| Crystal | Symmetry | Case | Method | Mean distance to the closest neighbouring atom [angstrom] | Extent of the slab's atomic coordinates along the surface normal [angstrom] | Closest atom–atom distance [angstrom] |
|---|---|---|---|---|---|---|
| (111) L12 TiZn$_{3}$ surface | - | 6.7-Å-thick slab | DFT (PBEsol) | 2.680 | 4.467 | 2.651 |
| (11-20) WC-type vanadium nitride surface | - | 6.9-Å-thick slab | DFT (PBE) | 1.986 | 5.276 | 1.901 |
| (110) CsCl-type cobalt aluminide surface | - | 22.2-Å-thick slab | DFT (PBE) | 2.449 | 20.38 | 2.396 |
| AlV | P-6m2 | (11-20) surface, 8.2 Å film | DFT (PBEsol) | 2.552 | 6.898 | 2.448 |